| Compound | Symmetry | System | Functional | Result | experiment |
|---|---|---|---|---|---|
| sulvanite-type copper tantalum sulfide | - | with the lattice vectors of Cu3TaSe4 | PET-OMAD-S (machine-learned potential) | polycrystalline shear modulus in the Voigt-Reuss-Hill approximation 21.38 GPa; Young's modulus E in the Hill approximation 51.29 GPa; elastic stiffness constant C11 71.24 GPa; elastic stiffness constant C12 7.06 GPa; elastic stiffness constant C44 16.20 GPa; Poisson's ratio (Voigt–Reuss–Hill average) 0.200 | - |
| ordered Ge1.5Si1.5N4 | R-3m, rhombohedral | - | PET-OMat-S+D3(BJ) (machine-learned potential) | polycrystalline shear modulus in the Voigt-Reuss-Hill approximation 207.6 GPa; Young's modulus E in the Hill approximation 494.2 GPa; elastic stiffness constant C11 585.7 GPa; elastic stiffness constant C12 131.2 GPa; elastic stiffness constant C13 81.94 GPa; elastic stiffness constant C33 630.7 GPa | - |
| Pd2PtCoSi4 | Pm, monoclinic | - | PET-OMat-S (machine-learned potential) | polycrystalline shear modulus in the Voigt-Reuss-Hill approximation 65.84 GPa; Young's modulus E in the Hill approximation 173.6 GPa; Poisson's ratio (Voigt–Reuss–Hill average) 0.319; aggregate compressional wave velocity VP 5.420 km s⁻¹; speed of sound (shear waves, polycrystal) 2.796 km s⁻¹; elastic-constant Debye temperature TD 384.2 K | - |
| In2GaAlS6 | R3 | - | MACE-MPA-0 (machine-learned potential) | polycrystalline shear modulus in the Voigt-Reuss-Hill approximation 24.78 GPa; Young's modulus E in the Hill approximation 67.35 GPa; elastic stiffness constant C11 124.7 GPa; elastic stiffness constant C12 73.22 GPa; elastic stiffness constant C13 49.12 GPa; elastic stiffness constant C33 126.2 GPa | - |
| OsTaBa2O6 | P4/mmm, tetragonal | - | MACE-MPA-0 (machine-learned potential) | polycrystalline shear modulus in the Voigt-Reuss-Hill approximation 67.08 GPa; Young's modulus E in the Hill approximation 177.6 GPa; elastic stiffness constant C11 248.6 GPa; elastic stiffness constant C12 131.2 GPa; elastic stiffness constant C13 123.3 GPa; elastic stiffness constant C33 256.6 GPa | - |
| Ga2InN3 | Imm2, orthorhombic | - | PET-OMat-S (machine-learned potential) | polycrystalline shear modulus in the Voigt-Reuss-Hill approximation 84.90 GPa; Young's modulus E in the Hill approximation 213.6 GPa; Poisson's ratio (Voigt–Reuss–Hill average) 0.258; Vickers hardness HV from an empirical formula 12.82 GPa; aggregate compressional wave velocity VP 6.441 km s⁻¹; speed of sound (shear waves, polycrystal) 3.679 km s⁻¹ | - |
| wurtzite gallium(III) arsenide | P6_3mc, hexagonal | - | CHGNet 0.3.0 (machine-learned potential) | polycrystalline shear modulus in the Voigt-Reuss-Hill approximation 5.30 GPa; Young's modulus E in the Hill approximation 14.87 GPa; elastic stiffness constant C11 41.18 GPa; elastic stiffness constant C12 12.57 GPa; elastic stiffness constant C13 18.87 GPa; elastic stiffness constant C33 53.26 GPa | GaAs (F-43m): shear modulus 46.6 GPa, Young's modulus 116 GPa |
| Li6O2ClBr | P4/mmm, tetragonal | - | PBEsol | polycrystalline shear modulus in the Voigt-Reuss-Hill approximation 40.02 GPa; Young's modulus E in the Hill approximation 96.35 GPa; elastic stiffness constant C11 96.53 GPa; elastic stiffness constant C12 33.60 GPa; elastic stiffness constant C13 32.96 GPa | - |